DFT results

Calculations on wurtzite CdS (P63mc) with I on 1.39% of the S sites (2.8×10²⁰ cm⁻³) (periodic array of neutral dopants, at the undoped r2SCAN+rVV10 lattice, no spin-orbit coupling) with TASK on r²SCAN geometries (remark: not checked against measurements) yield a band velocity renormalization v/v_undoped at the Fermi surface (corrected for Brillouin-zone folding) of 1, a spectral weight of the unfolded band at the Fermi surface of 98 %, a projection of the band onto I atoms at the Fermi surface of 0.5 % and a Fermi-surface band character from the original atom on the dopant site, before substitution of 0.6 %. Calculations on arsenic-doped diamond (Fd-3m, 0.781% of C sites substituted, 1.4×10²¹ cm⁻³) (without spin-orbit coupling, periodic arrangement of neutral dopant atoms, undoped bulk r2SCAN cell dimensions) with HSE06 on r²SCAN geometries (remark: not checked against measurements; the mass is rough, as the band is strongly mixed) yield a band velocity renormalization v/v_undoped at the Fermi surface (corrected for Brillouin-zone folding) of 0.97. Calculations on cubic SiC (3C, F-43m) doped with 7.6×10²⁰ cm⁻³ S (1.56% of the Si sites) (periodically repeated neutral impurity with -43m point symmetry, at the pure host's r2SCAN lattice constants, SOC not included) with HSE06 on r²SCAN geometries (remark: not checked against measurements; another form is close in energy, and other methods may prefer it) yield a band velocity renormalization v/v_undoped at the Fermi surface (corrected for Brillouin-zone folding) of 0.97, a spectral weight of the unfolded band at the Fermi surface of 88 %, a projection of the band onto S atoms at the Fermi surface of 8.6 % and a Fermi-surface band character from the original atom on the dopant site, before substitution of 1.1 %. With HSE06 on r²SCAN geometries, we obtain for AlP (F-43m) with C on 3.12% of the Al sites (7.6×10²⁰ cm⁻³) (periodic array of neutral dopants, at the undoped r2SCAN lattice, no spin-orbit coupling) (remark: not checked against measurements) a conduction band velocity renormalization v/v_undoped at the nominal Fermi level for one electron per dopant (corrected for Brillouin-zone folding) of 0.84, a spectral weight retained by the unfolded CB at the energy that one electron per dopant would fill it to of 66 %, a C character of the conduction band at the Fermi level corresponding to one electron per dopant of 8.2 % and a wavefunction weight of the undoped conduction band on the replaced atom, at the nominal Fermi level for one electron per impurity atom of 1.7 %. Calculations on 2H-phase MoTe2 (P63/mmc) with 2% Nb-for-Mo substitution (dopant concentration 2.6×10²⁰ cm⁻³) (layered bulk, periodic dopants (q = 0), undoped r2SCAN+rVV10 cell, w/o SOC) with TASK on r²SCAN+rVV10 geometries (remark: not checked against measurements) yield a band velocity renormalization v/v_undoped at the Fermi surface (corrected for Brillouin-zone folding) of 0.95, a spectral weight of the unfolded band at the Fermi surface of 79 %, a projection of the band onto Nb atoms at the Fermi surface of 4.5 % and a Fermi-surface band character from the original atom on the dopant site, before substitution of 1.4 %. With LAK on r²SCAN geometries, we obtain for BP:Si (F-43m, N_Si = 6.7×10²⁰ cm⁻³, 1.56% of P sites) (without spin-orbit coupling, periodic arrangement of neutral dopant atoms, undoped bulk r2SCAN cell dimensions) (remark: not checked against measurements) a band velocity renormalization v/v_undoped at the Fermi surface (corrected for Brillouin-zone folding) of 0.95, a spectral weight of the unfolded band at the Fermi surface of 88 %, a projection of the band onto Si atoms at the Fermi surface of 3.5 % and a Fermi-surface band character from the original atom on the dopant site, before substitution of 0.9 %. Calculations on 2H-phase WS2 (P63/mmc) with 2.08% Te-for-S substitution (dopant concentration 7.7×10²⁰ cm⁻³) (layered bulk, periodic dopants (q = 0), undoped r2SCAN+rVV10 cell, w/o SOC) with r²SCAN on r²SCAN+rVV10 geometries (remark: not checked against measurements) yield a conduction band velocity renormalization v/v_undoped at the nominal Fermi level for one electron per dopant (corrected for Brillouin-zone folding) of 1.02, a spectral weight retained by the unfolded CB at the energy that one electron per dopant would fill it to of 97 %, a Te character of the conduction band at the Fermi level corresponding to one electron per dopant of 1.1 % and a wavefunction weight of the undoped conduction band on the replaced atom, at the nominal Fermi level for one electron per impurity atom of 0.5 %. Calculations on 2H-phase MoTe2 (P63/mmc) with 4.17% Nb-for-Mo substitution (dopant concentration 5.4×10²⁰ cm⁻³) (layered bulk, periodic dopants (q = 0), undoped r2SCAN+rVV10 cell, w/o SOC) with HSE06 on r²SCAN+rVV10 geometries (remark: not checked against measurements) yield a band velocity renormalization v/v_undoped at the Fermi surface (corrected for Brillouin-zone folding) of 0.98, a spectral weight of the unfolded band at the Fermi surface of 84 %, a projection of the band onto Nb atoms at the Fermi surface of 4.9 % and a Fermi-surface band character from the original atom on the dopant site, before substitution of 2.9 %. Calculations on Mo_Ga-doped α-Ga2O3 (R-3c) at 3.12% Ga-site occupancy (1.3×10^21 cm^-3) (without spin-orbit coupling, periodic arrangement of neutral dopant atoms, undoped bulk r2SCAN cell dimensions) with r2SCAN meta-GGA (remark: not checked against measurements) yield a conduction band velocity renormalization v/v_undoped at the nominal Fermi level for one electron per dopant (corrected for Brillouin-zone folding) of 0.98, a spectral weight retained by the unfolded CB at the energy that one electron per dopant would fill it to of 96 %, a Mo character of the conduction band at the Fermi level corresponding to one electron per dopant of 1.1 % and a wavefunction weight of the undoped conduction band on the replaced atom, at the nominal Fermi level for one electron per impurity atom of 1.6 %. With TASK on r²SCAN geometries, we obtain for GaP (F-43m) with Se on 3.12% of the P sites (7.7×10²⁰ cm⁻³) (periodic array of neutral dopants, at the undoped r2SCAN lattice, no spin-orbit coupling) (remark: not checked against measurements) a band velocity renormalization v/v_undoped at the Fermi surface (corrected for Brillouin-zone folding) of 1, a spectral weight of the unfolded band at the Fermi surface of 87 %, a projection of the band onto Se atoms at the Fermi surface of 2.7 % and a Fermi-surface band character from the original atom on the dopant site, before substitution of 1.2 %. With LAK on r²SCAN geometries, we obtain for Mg-doped BP (F-43m, 3.12% of B sites substituted, 1.3×10²¹ cm⁻³) (without spin-orbit coupling, periodic arrangement of neutral dopant atoms, undoped bulk r2SCAN cell dimensions) (remark: not checked against measurements; its carriers are neither clearly free nor bound) a v/v0 of the valence band, unfolded, at the energy one hole per dopant would reach of 0.81, a retained spectral weight of the unfolded valence band at the energy corresponding to one hole per dopant of 51 %, a Mg-projected weight of the valence band at the energy reached by one hole per dopant of 3.5 % and an undoped-host share of the valence band on the replaced atom at the Fermi level for one hole per dopant of 1.4 %. Calculations on Sn-doped GaP (F-43m, 6.25% of Ga sites substituted, 1.5×10²¹ cm⁻³) (without spin-orbit coupling, periodic arrangement of neutral dopant atoms, undoped bulk r2SCAN cell dimensions) with LAK on r²SCAN geometries (remark: not checked against measurements) yield a band velocity renormalization v/v_undoped at the Fermi surface (corrected for Brillouin-zone folding) of 0.98, a spectral weight of the unfolded band at the Fermi surface of 85 %, a projection of the band onto Sn atoms at the Fermi surface of 14 % and a Fermi-surface band character from the original atom on the dopant site, before substitution of 3.8 %.